| formula | symmetry | method | ΔHf [eV/atom] | observed |
|---|---|---|---|---|
| La3Pd2Zn2Si4 | Immm | DFT-r2SCAN | -0.81 | - |
| Ti5Ru6Ga | Immm | DFT-r2SCAN | -0.81 | - |
| HfVCo | Amm2 | DFT-r2SCAN | -0.20 | - |
| NiTcO5 | C2/c | r²SCAN+U | -1.23 | - |
| Rb2NpI5Cl | I4mm | r²SCAN+rVV10 | -1.57 | - |
| Ni15AlGe4 | P4/mmm | DFT-r2SCAN | -0.28 | - |
| Y8GeSi3Te4 | R-3m | r²SCAN+rVV10 | -1.34 | - |
| rutile ZnF2 | P42/mnm | DFT-r2SCAN | -2.59 | formation enthalpy = -764.4 kJ/mol (298 K, fluorine bomb calorimetry) |